{"formula": "tetragonal ScYN2", "sg": "#123", "xc": "rSCAN", "E_form [eV/atom]": -2.04}
{"formula": "orthorhombic NiK2As2", "sg": "#63", "xc": "LDA", "E_form [eV/atom]": -0.41}
{"formula": "rhombohedral Sn2Si3CGe4", "sg": "#160", "xc": "PBEsol", "E_form [eV/atom]": 0.28}
{"formula": "titanium aluminum carbide 312 MAX phase", "xc": "PBEsol", "E_form [eV/atom]": -0.83}
{"formula": "delta-MoN", "sg": "P63mc", "xc": "LDA", "remark": "doubtful: it includes the strain energy of another functional's geometry", "E_form [eV/atom]": -0.86, "experiment": "MoN (phase not stated): formation enthalpy -70 kJ/mol"}
{"formula": "monoclinic Mo2TiZrSi8", "sg": "#6", "xc": "optB88-vdW", "remark": "doubtful: it includes the strain energy of another functional's geometry", "E_form [eV/atom]": -0.27}
{"formula": "trigonal Al3PBiSb", "sg": "#156", "xc": "PBEsol", "E_form [eV/atom]": -0.10}
{"formula": "tetragonal CoPtPdMn", "sg": "#99", "xc": "TPSS", "E_form [eV/atom]": -0.06}
{"formula": "cubic ZnFe", "sg": "#221", "xc": "PET-OMat-S (machine-learned potential)", "E_form [eV/atom]": 0.11}
{"formula": "orthorhombic AlNa3CSe", "sg": "#46", "xc": "LDA", "remark": "doubtful: it includes the strain energy of another functional's geometry", "E_form [eV/atom]": -0.17}
{"formula": "monoclinic ReNbS2Se2", "sg": "#8", "xc": "LDA", "remark": "doubtful: it includes the strain energy of another functional's geometry", "E_form [eV/atom]": -0.89}
{"formula": "trigonal Sc2Ge2Te5", "sg": "#164", "xc": "PBE", "remark": "doubtful: it includes the strain energy of another functional's geometry", "E_form [eV/atom]": -0.67}
{"formula": "hexagonal Mo3WN4", "sg": "#186", "xc": "PBEsol", "remark": "doubtful: it includes the strain energy of another functional's geometry", "E_form [eV/atom]": -0.58}
{"formula": "trigonal Zn5Hg3Se8", "sg": "#156", "xc": "PET-OMat-S (machine-learned potential)", "E_form [eV/atom]": -0.49}
{"formula": "tetragonal Ag2KBN2", "sg": "#139", "xc": "PBE+D3", "remark": "doubtful: it includes the strain energy of another functional's geometry", "E_form [eV/atom]": 0.06}
{"formula": "tetragonal SnCdS2", "sg": "#99", "xc": "rev-vdW-DF2", "E_form [eV/atom]": -0.37}